| formula | space group | functional | result | experiment |
|---|---|---|---|---|
| Sr6Mg7H26 | #12 | r²SCAN | electron effective mass along b 0.58 m_0; electron effective mass in a direction tilted 2 degrees from the c axis 1.0 m_0; electron mass in a direction 2° away from the perpendicular to the b–c plane 3.8 m_0 | - |
| Na3ErTm2S6 | C2/m | r²SCAN | electron effective mass along the a axis 0.48 m_0; electron effective mass along b 0.48 m_0; effective mass of electrons along the ab-plane normal 0.73 m_0 | - |
| Li2MgGeO4 (lithium magnesium germanate) | #31 | r²SCAN | electron effective mass along the a axis 0.43 m_0; electron effective mass along the c axis 0.46 m_0; electron effective mass along b 0.48 m_0 | - |
| Na3PdGa3O8 | #166 | r²SCAN | m_e* (∥ ab) 0.80 m_0; electron effective mass along the c axis 2.0 m_0 | - |
| Li2CaP2O7 | #155 | r²SCAN | m_e* (∥ ab) 0.62 m_0; electron effective mass along the c axis 0.63 m_0 | - |
| Rb2TeSe2 | #36 | r2SCAN+rVV10 | electron effective mass along the a axis 0.28 m_0; electron effective mass along the c axis 0.48 m_0; electron effective mass along b 25 m_0 | - |
| Cu2BrCl3 | C2/m | r2SCAN+rVV10 | electron effective mass along b 0.89 m_0; electron effective mass in a direction tilted 7 degrees from the c axis 33 m_0 | - |
| AsS (arsenic monosulfide) | #12 | r2SCAN+rVV10 | electron effective mass along b 0.16 m_0; electron mass in a direction 17° away from the perpendicular to the b–c plane 0.50 m_0; electron effective mass in a direction tilted 17 degrees from the c axis 1.3 m_0 | - |
| Zn2As2O7 (zinc pyroarsenate) | #15 | r²SCAN | electron effective mass m_e* at 17° to [10−1] 0.32 m_0; electron effective mass along b 0.34 m_0; electron effective mass m_e* at 22° to [101] 0.35 m_0 | - |
| Sr6Bi2Ga12O27 | #146 | r²SCAN | m_e* (∥ ab) 5.0 m_0; electron effective mass along the c axis 0.59 m_0 | - |
| NaLiU2S5 | #87 | r²SCAN | m_e* (∥ ab) 7.2 m_0 | - |
| Sr2OsN4 | P21/m | r²SCAN | electron effective mass along b 0.83 m_0; electron effective mass along the c axis 1.1 m_0; conduction-band effective mass along the bc-plane normal 2.6 m_0 | - |
| Ba2Cu2Cm2Ti2O11 | #123 | r²SCAN | m_e* (∥ ab) 0.72 m_0 | - |
| Ra2OIF | #12 | r2SCAN+rVV10 | electron effective mass in a direction tilted 5 degrees from the c axis 0.39 m_0; electron mass transverse to that direction 0.34 m_0 | - |
| Cs2TlIBr2 | #139 | r2SCAN+rVV10 | m_e* (∥ ab) 0.26 m_0 | - |
| Nb3TeICl6 | #156 | r2SCAN+rVV10 | m_e* (∥ ab) 7.8 m_0; electron effective mass along the c axis 1.4 m_0 | - |
| Eu6TeO12 | R-3 | r²SCAN | m_e* (∥ ab) 7.4 m_0; electron effective mass along the c axis 25 m_0 | - |
| TlAg2PO4 | #23 | r²SCAN | electron effective mass along the a axis 0.47 m_0; electron effective mass along b 0.67 m_0; electron effective mass along the c axis 0.70 m_0 | - |
| Cs4AmO4 | #12 | r²SCAN | electron effective mass along b 1.6 m_0; m_e* at 3° from a 26 m_0 | - |
| Ca3Fe4Mo6O24 | #2 | r2SCAN+U | electron effective mass m_e* at 25° to [1−11] 5.4 m_0; electron effective mass m_e* at 14° to [011] 9.1 m_0; electron effective mass m_e* at 5° to [110] 17 m_0 | - |
| RbDy2CuSeS3 | #63 | r²SCAN | electron effective mass along the a axis 0.31 m_0; electron effective mass along b 1.1 m_0; electron effective mass along the c axis 3.0 m_0 | - |
| C10H10N5O6V | #2 | r2SCAN+rVV10 | m_e* at 3° from a 7.0 m_0; electron effective mass in a direction tilted 16 degrees from the c axis 16 m_0; electron effective mass at 15° from the normal to the ac plane 18 m_0 | - |
| Pb4O(BO3)(PO4) | P21/c | r²SCAN | electron mass in a direction 2° away from the perpendicular to the b–c plane 0.49 m_0; electron effective mass in a direction tilted 2 degrees from the c axis 1.1 m_0; electron effective mass along b 3.2 m_0 | - |
| MgV4O4(PO4)4 | #2 | r2SCAN+U | electron mass in a direction 24° away from the perpendicular to the b–c plane 3.0 m_0; m_e* at 15° from b 8.3 m_0; electron effective mass at 15° from c* 38 m_0 | - |
| C12H10AgN5O3 | #2 | r2SCAN+rVV10 | electron effective mass m_e* at 15° to [101] 9.9 m_0; electron effective mass m_e* at 11° to [10−1] 26 m_0; electron effective mass at 7° from the normal to the ac plane 38 m_0 | - |
| Rb2CoCl5 | #10 | r2SCAN+U+rVV10 | electron effective mass along b 4.5 m_0; electron effective mass along the c axis 4.6 m_0 | - |
| RbScSnI6 | #149 | r2SCAN+rVV10 | m_e* (∥ ab) 20 m_0; electron effective mass along the c axis 15 m_0 | - |
| Tl2MnF5 | P4/mmm | r2SCAN+U | m_e* (∥ ab) 1.9 m_0; electron effective mass along the c axis 3.8 m_0 | - |
| SmYGeBr2 | #156 | r2SCAN+rVV10 | m_e* (∥ ab) 0.23 m_0; electron effective mass along the c axis 1.1 m_0 | - |
| SrCo(PO4)2 | C2/m | r2SCAN+U | electron effective mass along b 2.6 m_0; electron effective mass along the a axis 7.5 m_0 | - |
| PbTe (lead telluride) | #194 | r2SCAN+rVV10 | m_e* (∥ ab) 0.30 m_0; electron effective mass along the c axis 0.12 m_0 | PbTe (cubic, Fm-3m): electron mass 0.22 m_e (298 K); PbTe (halite, Fm-3m): electron mass 0.21 m_e (density-of-states) |
| K2TiSi3O9 | #146 | r²SCAN | m_e* (∥ ab) 47 m_0 | - |